Computed values

[WC] Ba2 H1 N1 (P-3m1), (11-20) facet, 9.6 Å thick film: calculated VBM–CBM gap = 0.84 eV
[r²SCAN+SOC] YPt2Pd3 (R-3m), (0001) surface, 7.0 Å film: calculated VBM–CBM gap = 0.00 eV
[GGA-PBEsol] Cr1 Ir2 Rh1 (Ama2): calculated VBM–CBM gap = 0.00 eV
[HSE] Mg1 Sc1 Zr2 (Pmm2): calculated VBM–CBM gap = 0.00 eV
[HSE] Co1 Ir2 Zn1, (100)-oriented film, approximately 9 Å thick: calculated VBM–CBM gap = 0.00 eV
[HSE] Ge1 Ir1 Mn1 Ru1 (F-43m), (1 1 0) facet, 8.5 Å thick film: calculated VBM–CBM gap = 0.00 eV
[rev-vdW-DF2] TeSe2 (P-3m1): calculated VBM–CBM gap = 0.00 eV
[DFT-LDA] Ga1 N1 Zr2 (R3m), (11-20) facet, 8.1 Å thick film: calculated VBM–CBM gap = 0.00 eV
[r²SCAN] ZnSb2 (P43212): calculated VBM–CBM gap = 1.03 eV
[r²SCAN+D3(BJ)] CuB2C8N8 (C2/m), sheet, 2 layers: calculated VBM–CBM gap = 1.65 eV
[HSE] Ag1 In2 Ni1 (Imm2): calculated VBM–CBM gap = 0.00 eV
[HSE] Pt1 Te4 Y5 (I4/mmm), (1 1 0) facet, 8.9 Å thick film: calculated VBM–CBM gap = 0.00 eV